compound  system  functional  remark  Fermi level, counted upwards from the conduction band minimum, at which the ion takes two electrons and parts into a neutral O vacancy and a distant ion (charge +1) [eV]
chlorine incorporated in place of oxygen in an amorphous Ga-Zn-O network (Ga-to-Zn ratio of 1 to 2)  O site with d(O–Ga) = 1.89 Å and d(O–Zn) = 1.96, 2.01, 2.02 Å in the defect-free cell  HISS  a learned potential made the glass; not checked against measurements; one site in one model  -0.01